Simulation summary

Cu3Al (Pmmn), free-standing 0.21 nm thick (100) film, with the a axis shorter than b, 1 atomic layer by DFT-r2SCAN => density of states at the Fermi level 0.441 states/(eV atom)
Ir (No. 225), unsupported (110) film with a thickness of 1.09 nm, made, 8 atomic layers, with 9.5 O atoms/nm² adsorbed in an ordered layer on the top face by DFT-r2SCAN => density of states at the Fermi level (per atom of the conductor) 1.18 states/(eV atom)
AlMo3 (No. 223), randomly located oxygen interstitial defects (O_i), 6.2 per 100 lattice sites by DFT-PBEsol => density of states at the Fermi level 0.50 states/(eV atom)
structurally amorphous YAl, melt-quenched by r²SCAN on PBEsol geometries (remark: even the perfect host changes shape in PBEsol, so it may not keep this structure; a learned potential made the glass) => density of states at the Fermi level 0.74 states/(eV atom), energy above the Cmcm crystal 0.149 eV/atom
Al3Ti (No. 139), Al lattice sites left vacant at random, D022 structure, 6.2 per 100 lattice sites, or 8% of the Al sites by r²SCAN on PBEsol geometries => density of states at the Fermi level 0.55 states/(eV atom)
Cu (No. 225), unsupported (100) film with a thickness of 3.93 nm, made, 22 atomic layers by DFT-r2SCAN => density of states at the Fermi level 0.293 states/(eV atom)
structurally amorphous Mo80N20, melt-quenched by r²SCAN on PBEsol geometries (remark: a learned potential made the glass) => density of states at the Fermi level 0.65 states/(eV atom)
Co (P63/mmc), randomly placed Si atoms on Co sites, 12.0 per 100 lattice sites, begun with parallel moments by r²SCAN on PBEsol geometries (remark: this functional tends to overestimate metals' moments) => density of states at the Fermi level 0.73 states/(eV atom)
MoP (No. 187), unsupported (10-10) film with a thickness of 0.84 nm, made, 6 atomic layers, unlike faces with the top one P-terminated by DFT-r2SCAN => density of states at the Fermi level 0.778 states/(eV atom)
Al (No. 225), randomly located nitrogen interstitial defects (N_i), 5.8 per 100 lattice sites by LDA on PBEsol geometries => density of states at the Fermi level 0.38 states/(eV atom)
Rh (No. 225), unsupported (111) film with a thickness of 2.2 nm, made, 10 atomic layers by RPBE on rescaled r²SCAN geometries (remark: functionals differ widely on its moments) => density of states at the Fermi level 1.55 states/(eV atom)
CoSi (No. 198), unsupported (111) film with a thickness of 1.27 nm, made, 20 atomic layers, unlike faces with the top one Co-terminated and cut 0.71 Å above the next Si layer by RPBE on rescaled r²SCAN geometries (remark: functionals differ widely on its moments) => density of states at the Fermi level 0.432 states/(eV atom)
AlNi (No. 221), disorder due to antisite defects, long-range order parameter 0.75, where 1 is ordered and 0 random by r²SCAN on PBEsol geometries => density of states at the Fermi level 0.40 states/(eV atom), energy above the perfect crystal 0.140 eV/atom
NiSi (No. 62), unsupported (001) film with a thickness of 0.84 nm, made, 12 atomic layers, both faces Si-terminated and cut 0.59 Å above the next Ni layer, with 5.9 H atoms/nm² adsorbed in an ordered layer on the top face by RPBE on rescaled r²SCAN geometries => density of states at the Fermi level (per atom of the conductor) 0.470 states/(eV atom)
CW (No. 187), C lattice sites left vacant at random, 2.9 per 100 lattice sites, or 6% of the C sites by LDA on PBEsol geometries => density of states at the Fermi level 0.22 states/(eV atom)
TiN (Fm-3m), randomly placed N vacancies, 5.8 per 100 lattice sites, or 12% of the N sites by LDA on PBEsol geometries => density of states at the Fermi level 0.42 states/(eV atom)